DFT results

Formula; Space group; Case; Method; Remark; Result; expt.
AgCuBr2; R3m; Hg substituting for Ag, 1 in 7; HSE06; doubtful: differences from other cells or methods may come from unequal k-meshes, smearings or other settings; "net spin magnetisation per cell 1 μ_B; maximum spin magnetic moment on a single atom 0.201 μ_B"; -
CdI2-type hafnium disulfide; -; two-dimensional (2D) nanosheet, layer count 4; optB88-vdW; -; effective mass of electrons 0.47 m0; -
Hf2S2SeTe; P3m1, No. 156; neutral interstitial Te (Te_i), calculated in a cell of 24 atoms; r²SCAN+D3(BJ); -; average DOS within approximately ±0.4 eV of the Fermi level 0.143 states/eV per atom; -
Sc4In4AlGaN10; Pm, No. 6; -; PET-OMat-S (machine-learned potential); -; mean atomic volume 11.7 A^3/atom; -
GaBP2; R3m; neutral Ga vacancy, 28-atom cell; LDA; doubtful; "net spin magnetisation per cell 0.000 μ_B; maximum spin magnetic moment on a single atom 0.000 μ_B"; -
TiNbC2; R-3m; -; PBEsol; -; "average DOS within approximately ±0.2 eV of the Fermi level 0.314 states/eV per atom; Fermi velocity averaged over the Fermi surface 6.223 10⁵ m/s"; -
NaH; Fm-3m; (001) surface, 21.5 Å film; WC; -; electron affinity 0.87 eV; -
Hf2SSe2Te; Pm, No. 6; neutral Se-on-S antisite (SeS), calculated in a cell of 24 atoms; PBE+D3(BJ); doubtful; average DOS within approximately ±0.4 eV of the Fermi level 0.150 states/eV per atom; -
SnGeSiN4; Cc; neutral Li interstitial, 28-atom cell, from the pure elements; r2SCAN; doubtful: it includes the strain energy of another functional's geometry; E_form 2.07 eV; -
ZnCdC2O6; R-3, No. 148; -; MACE-MPA-0 (machine-learned potential); -; ΔH_mix relative to CdCO3 (R-3c) and ZnCO3 (R-3c) 0.040 meV/atom; -
Al2PSb; P-4m2, No. 115; neutral P-site vacancy (VP), 32-atom supercell, referenced to the pure elements; PET-OMat-S (machine-learned potential); -; E_form 3.48 eV; -
hafnium oxide (HfO2); P42/nmc, No. 137; (101) slab, 8.8 Å slab; PBEsol; -; γ_surf 1.22 J m⁻²; -
TaV2Nb3N6; P-62m, No. 189; (10-10) slab, 4.3 Å slab; MS2; doubtful: it includes the strain energy of another functional's geometry; γ_surf 3.12 J m⁻²; -
Sn2GeSi5; Amm2; -; GFN1-xTB (tight binding); -; "isotropic aggregate VP 5.591 km s⁻¹; vt (polycrystal) 2.829 km s⁻¹; ΘD (elastic) 325.1 K"; -
CrCo3S4Br4; -; two-dimensional (2D) nanosheet; r2SCAN; -; net magnetic moment μ 0.25 μB per atom; -
Si5C3Ge2; Cm, No. 8; -; PBEsol; -; average DOS within approximately ±0.4 eV of the Fermi level 0.156 states/eV per atom; -
CoFe; -; (110) film, about 10 Å thick, with Ti for the outermost Fe; PBEsol; -; "mean nearest-neighbour distance 2.398 angstrom; thickness t measured between outermost atomic centres 8.444 angstrom; minimum distance d_min from a substitution site to any atom in the rest of the slab 2.456 angstrom"; -
BaPbTi2O6; I4mm, No. 107; -; HSE06; -; calculated energy band gap 3.18 eV; -
Y2TaNbO8; P1, No. 1; -; PBEsol; -; effective mass of electrons 1.44 m0; -
SnSiC2; P63mc, No. 186; (11-20) slab, 6.7 Å slab; RPBE; -; E_vac − E_VBM 4.74 eV; -
SnGeO4; Pmn21, No. 31; neutral Ge-site vacancy (VGe), calculated in a cell of 24 atoms; PBE; -; "net spin magnetisation per cell 3.998 μ_B; maximum spin magnetic moment on a single atom 0.442 μ_B"; -
TiSSe; P3m1; neutral Se interstitial, 27-atom cell; PBE+D3(BJ); -; largest displacement of a host atom 0.414 angstrom; -
Li2Pd4ZnSn; R-3m; neutral Sn-on-Zn antisite, 32-atom cell; PBEsol; -; "mean outward relaxation of the nearest neighbours around the defect 0.060 angstrom; largest displacement of a host atom 0.076 angstrom"; -
zinc-blende cadmium telluride; -; (110) slab, 9.4 Å slab; HSE06@PBE; -; calculated smallest direct gap 2.011 eV; bulk CdTe (F-43m): band gap 1.45 eV (bulk)